Task: estimate the HSE06 ΔSCF on r2SCAN+rVV10 geometries result for an N atom (bonded to 2 C and Hf, and to Ti of the surface; one of 2 alike) of intact adsorbed Hf(NMe2)4 on hydroxylated anatase TiO2(001), with 4.7 terminal OH per nm² (coverage 0.78 per nm²) (remark: its lab check passed, but had no case like this; the real surface's full reconstruction is left out; at best metastable, as a reacted form is lower).
Answer: binding energy E_b of the nitrogen 1s level with respect to the vacuum level of the surface without adsorbates (calibrated to one measured line) 403.50 eV

Task: estimate the RPBE ΔSCF on r2SCAN+rVV10 geometries result for an N atom (bonded to 2 C and Si, and to Si of the surface) of intact adsorbed SiH2(NEt2)2 on clean NiSi(010) surface (indexed in Pnma with b as the shortest axis) (coverage 0.44 per nm²) (remark: its lab check passed, but had no case like this; the thin slab distorts; the surface is metastable, as it has a lower form).
Answer: N 1s binding energy (referenced to the Fermi level, calibrated to one measured line) 399.64 eV

Q: What does r2SCAN ΔSCF on r2SCAN+rVV10 geometries give for an N atom (bonded to 2 C and Ti; N-C 1.45 to 1.46 Å, N-Ti 1.91 Å) of intact adsorbed Ti(NMe2)4 on clean Cu(111) (coverage 0.67 per nm²) (remark: its lab check passed, but had no case like this)?
A: The N 1s binding energy (referenced to the Fermi level, calibrated to one measured line) is 398.17 eV.

Task: estimate the RPBE ΔSCF on r2SCAN+rVV10 geometries result for an N atom (bonded to 2 C and Si) of intact adsorbed SiH2(NEt2)2 on O-precovered Ru(0001) (0.25 ML, hcp sites, 2×2) (coverage 0.57 per nm²) (remark: its lab check passed, but had no case like this; partly dissociated, with a bond stretched by over 18%; at best metastable, as a reacted form is lower; a bond of the surface opens).
Answer: N 1s binding energy (referenced to the Fermi level, calibrated to one measured line) 398.14 eV

Q: What does r2SCAN ΔSCF on r2SCAN+rVV10 geometries give for an N atom (in a molecule with no bond to the surface; bonded to 2 C and Zr; one of 4 alike) of intact adsorbed Zr(NEtMe)4 on α-cristobalite SiO₂(101) slab terminated by 2.4 Me3SiO and 2.4 OH groups per nm² of surface (coverage 0.61 per nm²) (remark: its lab check passed, but had no case like this; one of several forms of this termination)?
A: The binding energy E_b of the nitrogen 1s level with respect to the vacuum level of the surface without adsorbates (calibrated to one measured line) is 401.86 eV.

Task: estimate the HSE06 ΔSCF on r2SCAN+rVV10 geometries result for a surface N atom (bonded to H and Si, and to Ta of the adsorbate; accepting an H bond from N, donating an H bond to N; 0.1 Å above the adsorbate-free surface's top heavy atom) beside the adsorbed product of the step N-H* + Ta(NtBu)(NEt2)3 → N-Ta(NtBu)(NEt2)2* + HNEt2 on β-Si₃N₄(0001) termination carrying 6.0 NH₂ + 6.0 NH per nm² (coverage 0.67 per nm²) (remark: its lab check passed, but had no case like this; the product may have lower forms).
Answer: binding energy E_b of the nitrogen 1s level with respect to the vacuum level of the surface without adsorbates (calibrated to one measured line) 400.87 eV and XPS chemical shift of N 1s from the substrate component 0.43 eV

Task: estimate the r2SCAN ΔSCF on r2SCAN+rVV10 geometries result for an N atom (bonded to H, C and Si, and to Zr of the surface; donating an H bond to O) of intact adsorbed SiH2(NHtBu)2 on clean m-ZrO₂(1̄11) (coverage 0.75 per nm²) (remark: its lab check passed, but had no case like this).
Answer: binding energy E_b of the nitrogen 1s level with respect to the vacuum level of the surface without adsorbates (calibrated to one measured line) 403.14 eV